Calculated properties

Q: What does r2SCAN+rVV10 give for the reaction O-H* + Ru(PhEt)(Et-chd) → O-Ru(PhEt)(Et-chd·H)* (Ru(PhEt)(Et-chd) = (1-ethyl-1,4-cyclohexadiene)(ethylbenzene)ruthenium) at a full inhibitor layer of (dimethylamino)trimethylsilane (bound by SiMe3(NMe2) + H* → SiC3H9* + C2H7N; 2.8 per nm²), less one molecule per cell, on amorphous SiO2 with 4.1 OH per nm² (1.45 nm² cell) (remark: an unconfirmed saddle; one patch of a glass that a learned potential made; the slab has a lower form)?
A: The Bader charge of the reacting O atom at the transition state is -1.55 e, the Bader charge of the reacting H atom at the transition state is 0.15 e, the Bader charge of the reacting Ru atom at the transition state is 0.72 e and the Bader charge of the reacting C atom at the transition state is -0.11 e.

Q: What does r2SCAN+rVV10 give for the reaction [C4H10O3P]* + Mo(cht)(CO)3 → [C4H10O3P]Mo(cht)(CO)2* + CO (Mo(cht)(CO)3 = tricarbonyl(cycloheptatriene)molybdenum) at a full inhibitor layer of butylphosphonic acid (bound by BuPO3H2 + OH* → PC4H10O3* + H2O; 5.4 per nm²), less one molecule per cell, on a-Al2O3 (7.2 OH/nm²) (1.11 nm² periodic slab model) (remark: an unconfirmed saddle; one patch of a glass that a learned potential made; the reference layer relaxed to a lower form; the slab has a lower form)?
A: The Bader charge of the reacting O atom at the transition state is -1.41 e, the Bader charge of the reacting Mo atom at the transition state is 1.37 e and the Bader charge of the reacting C atom at the transition state is 1.03 e.